DFT results

When a (10-10) slab of NbMnAs in P-62m (5.6 Å thick film) is calculated with DFT (PBEsol) (remark: not the ground state), the DOS near E_F (about ±0.2 eV) is 0.829 states/eV per atom, the spin polarisation in the vicinity of the Fermi level is -5.99 % and the maximum local spin moment is 3.075 μB.

We ran vdW-DF-cx on a (1 1 0) slab of Y5PtTe4 in I4/mmm (11.9 Å thick film) and found that its DOS near E_F (about ±0.2 eV) is 0.628 states/eV per atom.

We ran r2SCAN meta-GGA on a (0 1 0) slab of NiCuAl in Cmcm (11.7 Å thick film) (remark: doubtful) and found that its DOS near E_F (about ±0.2 eV) is 0.498 states/eV per atom.

When a (10-10) slab of Ba2LaAg6 in P6/mmm (14.4 Å thick film) is calculated with DFT (PBEsol), the DOS near E_F (about ±0.2 eV) is 0.648 states/eV per atom.

When a (1 0 0) slab of LaOsGe3 in I4mm (4.4 Å thick film) is calculated with rMS-RPBEl, the DOS near E_F (about ±0.2 eV) is 0.553 states/eV per atom.

When a (1 0 0) slab of ScRhAu2 in I4/mmm (7.8 Å thick film) is calculated with DFT (PBEsol), the DOS near E_F (about ±0.2 eV) is 0.562 states/eV per atom.

We ran DFT (PBEsol) on the (100) surface of VNiSi in Pnma (8.9 Å film) (remark: doubtful: the cells may be in different spin or electronic states, so their differences needn't come from the stated change) and found that its DOS near E_F (about ±0.2 eV) is 0.872 states/eV per atom.

When a (1 0 0) slab of BaIrNiSi2 in I-4m2 (8.0 Å thick film) is calculated with r2SCAN+rVV10, the DOS near E_F (about ±0.2 eV) is 0.503 states/eV per atom.

When a (11-20) slab of Ru2Co in P-6m2 (7.9 Å thick film) is calculated with DFT (PBEsol), the DOS near E_F (about ±0.2 eV) is 1.424 states/eV per atom, the spin polarisation in the vicinity of the Fermi level is -15.65 % and the maximum local spin moment is 1.636 μB.

When a (1 0 0) slab of HfPt7 in I4/mmm (9.9 Å thick film) is calculated with DFT (PBEsol), the DOS near E_F (about ±0.2 eV) is 0.894 states/eV per atom.

When a (1 0 0) slab of Ti8In in I4/mmm (17.7 Å thick film) is calculated with r2SCAN+D3(BJ)-ATM, the DOS near E_F (about ±0.2 eV) is 1.321 states/eV per atom.

When a (1 0 0) slab of SrZnGa in Imm2 (9.2 Å thick film) is calculated with HISS, the DOS near E_F (about ±0.2 eV) is 0.357 states/eV per atom.

We ran HSE06 hybrid DFT on the (110) surface of Ca3ZrPd4 in P4/mmm (9.6 Å film) (remark: doubtful) and found that its DOS near E_F (about ±0.2 eV) is 0.452 states/eV per atom.

We ran DFT-LDA on a (0001) slab of CoPd in R-3m (8.4 Å thick film) and found that its DOS near E_F (about ±0.2 eV) is 1.108 states/eV per atom, its spin polarisation in the vicinity of the Fermi level is -59.23 % and its maximum local spin moment is 1.808 μB.

We ran r2SCAN+rVV10 on a (1 0 0) slab of Ta6CrRu in I4/mmm (11.2 Å thick film) and found that its DOS near E_F (about ±0.2 eV) is 0.883 states/eV per atom.

When a (0 1 0) slab of ZrPdSn in Pnma (9.0 Å thick film) is calculated with HSE06 hybrid DFT, the DOS near E_F (about ±0.2 eV) is 0.570 states/eV per atom.

When a (1 1 0) slab of TiIr4Al5 in P4/mmm (8.3 Å thick film) is calculated with r2SCAN meta-GGA, the DOS near E_F (about ±0.2 eV) is 0.482 states/eV per atom.

When a thin (110)-oriented layer of AuBi (approximately 10 Å thick, with Ag on the outermost Au sites) is calculated with HSE06 hybrid DFT, the DOS near E_F (about ±0.2 eV) is 0.495 states/eV per atom.

We ran WC on BaAuSn in P-6m2 and found that its DOS near E_F (about ±0.2 eV) is 0.492 states/eV per atom and its average v_F is 4.918 10⁵ m/s.

We ran HSE06 hybrid DFT on a (0 0 1) slab of Mg3ZnIn in C2/m (9.3 Å thick film) and found that its DOS near E_F (about ±0.2 eV) is 0.343 states/eV per atom.

When a (1 0 0) slab of CaPtPdGa2 in P4/nmm (6.1 Å thick film) is calculated with r2SCAN meta-GGA (remark: doubtful), the DOS near E_F (about ±0.2 eV) is 0.378 states/eV per atom.

When a (1 1 1) slab of Rh3Ga in Pm-3m (6.6 Å thick film) is calculated with HSE06 hybrid DFT, the DOS near E_F (about ±0.2 eV) is 0.566 states/eV per atom.

When a (1 1 0) slab of BaHg2 in Imma (6.5 Å thick film) is calculated with WC, the DOS near E_F (about ±0.2 eV) is 0.913 states/eV per atom.

When a (1 1 0) slab of Y3PdAg2 in P4/mmm (7.5 Å thick film) is calculated with optB86b-vdW, the DOS near E_F (about ±0.2 eV) is 0.891 states/eV per atom.